{"formula": "RhCo3Ag3Au", "sg": "P-4m2", "case": "on the lattice of RhCo3Ag3Cu", "xc": "BEEF-vdW", "power reflection coefficient at 589 nm [%]": 67.22, "n(589 nm)": 2.296, "589 nm extinction coefficient": 4.141, "n(193 nm)": 1.101, "193 nm extinction coefficient": 1.528}
{"formula": "Ti3Co2Cu", "sg": "P4/mmm", "case": "+0.75% shear strain between [001] and [100]", "xc": "EAM (force field)", "E_strained − E_unstrained [meV/atom]": 0.222, "shearing stress [GPa]": 0.658}
{"formula": "monoclinic Ca₅Li₂", "sg": "C2/c", "xc": "MACE-MPA-0 (machine-learned potential)", "remark": "doubtful", "heat of formation [eV/atom]": 0.03}
{"formula": "rhombohedral Pt₃Mn₄", "sg": "R3", "case": "P = 20 GPa", "xc": "HSE12s", "remark": "not the ground state; doubtful", "volume per atom [Å³ per atom]": 14.4}
{"formula": "tetragonal Sc₄IrCu₃", "sg": "P4/mmm", "xc": "r²SCAN", "heat of formation [eV/atom]": -0.50}
{"formula": "monoclinic Co₂Ag₂Cu₃", "sg": "Cm", "xc": "HSE", "computed E_gap [eV]": 0.00}
{"formula": "orthorhombic Bi₃NbO₇", "sg": "C222₁", "case": "+0.8% equibiaxial strain in (010)", "xc": "r²SCAN", "remark": "doubtful", "hole effective mass (harmonic mean over directions) [m_e]": 1.329}
{"formula": "tetragonal MnFePdNi₉", "sg": "P4mm", "xc": "PET-OMat-S (machine-learned potential)", "Hill-averaged shear modulus GH [GPa]": 87.00, "polycrystalline Young's modulus (Hill) [GPa]": 225.0, "C11 [GPa]": 248.8, "C12 [GPa]": 149.6, "C13 [GPa]": 145.1, "C33 [GPa]": 252.0}